We ran PET-OMat-S (machine-learned potential) on ScV2B6 (P6/mmm) (remark: without LO-TO splitting) and found that its ω_max(Γ) is 960 cm⁻¹.
We ran DFT (LDA) on CdZn4Se5 (R3m) and found that its ΔEf is -0.6 eV/atom.
When Y3Tl3ZrTe8 (R-3m) is calculated with rMS-RPBEl, the average volume per atom is 37 Å3/atom.
When HgCdSSe (Pmm2) is calculated with DFT (LDA), the calculated Eg is 0.0 eV.
When Ca5TeSe4 (Immm) is calculated with DFT-PBEsol, the ΔEf is -2.0 eV/atom.
When Hf2Sn (I4/mmm) is calculated with DFT-HSE06, the density of states within about 0.2 eV of the Fermi energy is 0.295 states/eV per atom and the Fermi-surface average of vF is 4.433 10⁵ m/s.
When RbCuO2 (Cmcm) is calculated with PBEsol+D3(BJ), the calculated direct band gap is 1.165 eV.
We ran MACE-MPA-0 (machine-learned potential) on Ga2AlBSb4 (P3m1) (+1% biaxial strain in the (0001) plane) (remark: without LO-TO splitting) and found that its ω_max(Γ) is 446 cm⁻¹.